First-principles data

## amorphous SiO₂ with 4.1 OH/nm², reaction C2H5O* + H2 → EtOH + H* at a full inhibitor layer of ethanol (bound by EtOH + OH* → C2H5O* + H2O; 3.4 per nm²), 1.45 nm² slab cell, gas phase at 10 Pa
transition-state theory on ωB97M-V//r2SCAN+rVV10 results
remark: r2SCAN+rVV10 missed its lab check on layers' densities and losses; one patch of a glass that a learned potential made; the slab has a lower form
−k_B d ln k_des/d(1/T) of the gaseous product at 250 °C: 0.39 eV
base-10 logarithm of the product desorption rate constant in s⁻¹ at 250 °C: 12.2

## amorphous Si₃N₄, surface groups: 4.3 NH₂/nm² + 4.3 NH/nm², reaction [C5H7O2]* + TiCl4 → Cl* + [C5H7O2]TiCl3 at a full inhibitor layer of acetylacetone (enol) (bound by Hacac + NH2* → C5H7O2* + NH3; 3.4 per nm²), 1.16 nm² slab cell, gas phase at 10 Pa
transition-state theory on optB88-vdW//r2SCAN+rVV10 results
remark: not checked against measurements; its edge-sharing tetrahedra may be unusually reactive; one patch of a glass that a learned potential made; the slab has a lower form; with estimated vibrations
−k_B d ln k_des/d(1/T) of the gaseous product at 250 °C: 1.10 eV
base-10 logarithm of the product desorption rate constant in s⁻¹ at 250 °C: 8.7